Within r2SCAN meta-GGA, an O atom (bonded to 1 In and 2 Ga; 2.68 Å from the defect) at an O vacancy holding one H (charge -1; as H on metal; the missing O was bonded to 3 In and 1 Ga; nearest metals Ga at 1.9 Å, In at 2.4 Å, In at 2.6 Å, In at 2.7 Å and In at 3.1 Å) in amorphous In-Ga mixed oxide with a molar In-to-Ga ratio of 1:1 (remark: such values missed their lab check; a learned potential made the glass; it may ionize in a larger cell; metals trap two of the electrons, and in HSE06 such forms are almost never as stable as charge +1; includes a lasting rearrangement of the glass) is found to have a C_Q(¹⁷O) of 5.95 MHz and a ηQ of 0.33. Within r2SCAN on r2SCAN+rVV10 geometries, reacted SiH2 (turned into ClH2Si (with Cl from the slab, on Si)) on Si(100)-(2×1) with the dangling bond of every dimer atom saturated by one Cl (coverage 0.85 × 10¹⁴ cm⁻²) (remark: other products may be lower) is found to have an adsorption-induced vacuum level shift ΔE_vac (relative to the surface without adsorbate) of -0.03 eV. Within HSE06 hybrid DFT, an N vacancy with added F near the interface of Si3N4 on Si(001) (3.7 Å into the amorphous Si3N4 from interface 1) (remark: one site in one model; a metastable level; this method missed its lab check) is found to have an Et − Ev (+2/+1), Si of 1.06 eV. Within G0W0@ωB97X-D3(BJ)//ωB97X-D3(BJ), gaseous Ta(NtBu)(NEtMe)2 (name: (tert-butylimido)bis(ethylmethylamido)tantalum) (remark: not checked against measurements) is found to have a binding energy of occupied level 7, counted from the highest, with levels of like energy grouped of 11.6 eV, a binding energy of occupied level 8, counted from the highest, with levels of like energy grouped of 11.8 eV, a binding energy of occupied level 9, counted from the highest, with levels of like energy grouped of 12.5 eV, a binding energy of occupied level 10, counted from the highest, with levels of like energy grouped of 12.7 eV, a binding energy of occupied level 11, counted from the highest, with levels of like energy grouped of 12.7 eV and a binding energy of occupied level 12, counted from the highest, with levels of like energy grouped of 13.2 eV. oxygen vacancy near the SiO2/Ge(001) interface (1.7 Å into the amorphous SiO2 from interface 2, at a site bonded to 2 Si, Fermi level at the VBM of Ge, against O2 molecules) was studied in HISS (remark: one site in one model; not checked against measurements), where its defect formation energy in charge state 0 equals 5.95 eV. Within binary-encounter-Bethe (BEB) theory on G0W0 levels//ωB97X-D3(BJ), gaseous FeCpMe(CO)2 (name: dicarbonyl(cyclopentadienyl)(methyl)iron) (remark: not checked against measurements) is found to have a total electron ionization cross section at 8 eV of 0.0102 Å², a total electron ionization cross section at 10 eV of 0.538 Å², a total electron ionization cross section at 12 eV of 1.48 Å², a total electron ionization cross section at 15 eV of 3.37 Å², a total electron ionization cross section at 20 eV of 8.06 Å² and a total electron ionization cross section at 30 eV of 15.7 Å². Niobium at the gold position (Nb_Au) in Al2Au (No. 225) was studied in optB86b-vdW on r2SCAN geometries (remark: not checked against measurements), where its solution energy of Nb relative to bulk Nb and bulk Au equals 3.74 eV. Within r2SCAN meta-GGA, a Ga atom (bonded to 5 O; 3.61 Å from the defect) at interstitial H (charge -1; as a hydroxyl; nearest metals Zn at 2.4 Å, Zn at 2.6 Å, Zn at 2.6 Å, Zn at 2.6 Å and Zn at 2.7 Å) in amorphous Ga-Zn mixed oxide with a molar Ga-to-Zn ratio of 1:2 (remark: not checked against measurements; a learned potential made the glass; metals trap two of the electrons, and in HSE06 such forms are almost never as stable as charge +1; includes a lasting rearrangement of the glass; without the cell's charged background, about 0.2 eV higher per unit of positive charge; with the core hole its sign may differ) is found to have an initial-state Ga 1s binding energy relative to the average for gallium in the defect-free film of -0.11 eV and a Ga 1s binding energy shift without final-state effects, relative to the same atom in the absence of the defect of 0.07 eV. the gas-phase dissociative electron attachment e⁻ + TiF3(NMe2) → TiF3⁻ + NMe2 was studied in CCSD(T)//ωB97X-D3(BJ) (remark: not checked against measurements; some of this molecule's thresholds have a large triples correction; spin-contaminated), where its Eth (thermochemical, 0 K) equals 2.40 eV. Within optB88-vdW//rev-vdW-DF2, SiH2I on Si-terminated CoSi2(111) with 3.6 preadsorbed CO per nm² (supercell area of 1.12 nm²) (remark: the same calculation in rev-vdW-DF2 missed its lab check on clean surfaces) is found to have a ΔE_form with SiH4, HI and H2 gases as the energy reference of -1.45 eV and a ΔΔE_ads vs. clean surface (positive = weaker binding) of 0.32 eV. Tellurium at the oxygen position (Te_O) in monoclinic ZrO2 (No. 14) (charge -1, spin 1/2, on the O site with 3 Zr at a mean 2.09 Å, about C1 symmetry, nucleus: Zr with 7 O at 2.04 to 2.30 Å, 3.07 Å from the atom with the most spin) was studied in r2SCAN on HSE06 geometries (remark: hardly checked against measurements for such a metal; much of the isotropic part may be the PAW potential's error; the isotropic part is numerically unsure by about 3 MHz; the orbital term is left out, and may be large; the isotropic part lacks core polarization; in a test radical the isotropic part was over 25% off the all-electron value), where its isotropic component of the ⁹¹Zr hyperfine tensor equals 29.1 MHz. An O atom (bonded to 4 In; 3.04 Å from the defect) at an O vacancy (charge +2; the missing O was bonded to 3 In; nearest metals In at 1.9 Å, In at 2.1 Å, In at 3.0 Å, In at 3.6 Å and In at 3.7 Å) in amorphous In-Zn oxide (In:Zn = 5:1) was studied in r2SCAN meta-GGA (remark: such values missed their lab check; a learned potential made the glass; includes a lasting rearrangement of the glass; the sign means little, as η is near 1), where its C_Q(¹⁷O) equals -3.12 MHz and its ηQ equals 0.92. Within r2SCAN meta-GGA, nitrogen at the Σ5 (001) twist grain boundary in face-centered cubic iridium (A = 0.74 nm² per solute) (remark: only its sign was checked against measurements) is found to have a Rice-Wang strengthening energy per solute atom (positive = strengthening, negative = embrittling), solute left at its as-cleaved site of -1.38 eV and an areal change in separation energy caused by the solute, with no solute rearrangement to other sites on the fracture surface of -0.30 J m⁻². thermal ALD of ZrAl3 on Al-terminated D023-ZrAl3(110) from Zr(N(CH3)2)4, then Al(CH3)3 (doses: 10 Pa for 2 s then 100 Pa for 10 s, with 5 s purges) was studied in a mean-field microkinetic model on optB88-vdW//rev-vdW-DF2 (worse than guessing on published processes) (remark: this model missed its lab check; growth from the precursor alone may be false; the model has no sink for the precursor's carbon, so any that stays limits growth; saturation is unsure, as dense layers rebuild the surface; no growth of ZrAl3, with solid C favoured; that may be false, as this functional puts deposition too far uphill; the precursor alone deposits more if its residues can form a compound), where its net growth per cycle of aluminum at a deposition temperature of 300 °C equals 0.00 atoms/nm² and its net growth per cycle of zirconium at a deposition temperature of 300 °C equals 0.00 atoms/nm². Within r2SCAN meta-GGA, an O atom (bonded to 2 In and 2 Ga at 1.96 to 2.31 Å) in amorphous In-Ga mixed oxide with a molar In-to-Ga ratio of 1:5 (sample 7, generated by quenching, no defect introduced) (remark: such values missed their lab check; a learned potential made the glass) is found to have a C_Q(¹⁷O) of 3.25 MHz and a ηQ of 0.68. Within rev-vdW-DF2 on r2SCAN+rVV10 geometries, the reaction Si-N + HBr → Si-Br + H-N of one molecule with one Si-N bond in amorphous silicon nitride with excess silicon and 13 at.% incorporated H (SiN:H, simulated as Si52N56H16) (at one 1.74 Å bond picked for a low transition state and for a low product, with the attacked Si bonded to 2 N and 2 Si, and the leaving N to 1 H and 2 Si at angles of 113° and 138° to the bond) (remark: not checked against measurements; the glass is a bond-switching model) is found to have an energy of the molecular precursor state relative to the gas-phase molecule plus the empty glass of -0.31 eV.